Calculated properties

SZO in C2/c, (0 0 1) face, thickness t = 5.5 Å by HSE06 => conduction band minimum below the vacuum level 2.14 eV
BRbS2 in R-3c, (11-20) face, thickness t = 7.9 Å by HSE06 => conduction band minimum below the vacuum level 0.75 eV
mercuric iodide, V_Hg⁰ defect in a sheet, 24-atom host supercell by HISS (remark: doubtful) => conduction band minimum below the vacuum level 4.48 eV
Al2InN3 in Cc, (0 1 0) face, thickness t = 9.7 Å by LDA => conduction band minimum below the vacuum level 4.07 eV
tetragonal sodium thioantimonate in P-42_1c, (0 0 1) face, thickness t = 10.8 Å by r2SCAN+D3(BJ)-ATM => conduction band minimum below the vacuum level 3.90 eV
ordered In0.5Ga0.5P0.5As0.5 in Pmm2, (0 1 0) face, thickness t = 18.3 Å by PBEsol => conduction band minimum below the vacuum level 4.34 eV
SnTe2Zn, V_Te⁰ defect (next to 3 Sn) in a sheet, 36-atom host supercell by HSE06 (remark: doubtful) => conduction band minimum below the vacuum level 5.00 eV
barium fluorosilicate in Fm-3m, (0 0 1) face, thickness t = 12.8 Å by HISS+SOC => conduction band minimum below the vacuum level 1.31 eV